Pca2₁ HfO2 with 6.25% Si on the cation sites, (111) film, -2% biaxial strain, Hf30Si2O64 SQS cell, homogeneous polarization switching with polar and spacer layers interchanged | LDA (remark: not checked against measurements) | energy difference between the reversed and initial states at fixed dopant positions: 0.0 meV per formula unit | spontaneous polarisation along c, taken as half the switched charge: 48.4 μC cm⁻²
Ca- and Ta-codoped o-ZrO2 (Pca2₁), Ca at 3.12% and Ta at 6.25% of the cation sublattice, zero stress, single Zr29Ta2CaO64 SQS cell, homogeneous polarization switching with polar and spacer layers interchanged | PBEsol (remark: not checked against measurements) | energy difference between the reversed and initial states at fixed dopant positions: 0.2 meV per formula unit | spontaneous polarisation along c, taken as half the switched charge: 54.5 μC cm⁻²
polar o-phase (Pca21) HfO2 containing uncompensated O vacancies at a site concentration of 3.12%, uniform switching with interconversion of polar and spacer layers, Hf32O62 supercell, no external stress | r2SCAN (remark: not checked against measurements) | energy difference between the reversed and initial states at fixed dopant positions: 14.9 meV per formula unit | spontaneous polarisation along c, taken as half the switched charge: 52.6 μC cm⁻²
polar orthorhombic (Pca21) ZrO2 with Co on 6.25% of the cation sites and compensating vacancies on 3.12% of the O sites, stress-free, one quasi-random Zr30Co2O62 cell, uniform polarization reversal through the tetragonal structure | r2SCAN (remark: not checked against measurements) | energy difference between the reversed and initial states at fixed dopant positions: 15.4 meV per formula unit | spontaneous polarisation along c, taken as half the switched charge: 43.0 μC cm⁻²
polar orthorhombic (Pca21) Hf0.5Zr0.5O2 with Cd on 3.12% of the cation sites and compensating vacancies on 1.56% of the O sites, zero stress, single Zr16Hf15CdO63 SQS cell, homogeneous polarization switching with polar and spacer layers interchanged | r2SCAN+rVV10 (remark: not checked against measurements) | energy difference between the reversed and initial states at fixed dopant positions: 14.7 meV per formula unit | spontaneous polarisation along c, taken as half the switched charge: 50.6 μC cm⁻²
polar orthorhombic (Pca21) Hf0.5Zr0.5O2 with Fe on 6.25% of the cation sites and compensating vacancies on 1.56% of the O sites, zero stress, single Hf15Zr15Fe2O63 SQS cell, homogeneous polarization switching with polar and spacer layers interchanged | r2SCAN+rVV10 (remark: not checked against measurements) | energy difference between the reversed and initial states at fixed dopant positions: 13.3 meV per formula unit | spontaneous polarisation along c, taken as half the switched charge: 49.2 μC cm⁻²
polar orthorhombic (Pca21) ZrO2 with Mg on 3.12% of the cation sites and compensating vacancies on 1.56% of the O sites, (111) film at -2% biaxial strain, one quasi-random Zr31MgO63 cell, uniform polarization reversal through the tetragonal structure | r2SCAN+rVV10 (remark: not checked against measurements) | energy difference between the reversed and initial states at fixed dopant positions: 10.0 meV per formula unit | spontaneous polarisation along c, taken as half the switched charge: 52.3 μC cm⁻² | spontaneous polarization along the film normal: 31.3 μC cm⁻²
wz-ZnO with a cation-site Mg concentration of 66.7%, unstressed, one Mg32Zn16O48 SQS, uniform polarity inversion across the flat-layer hexagonal state | r2SCAN+rVV10 (remark: not checked against measurements) | energy difference between the reversed and initial states at fixed dopant positions: -0.2 meV per formula unit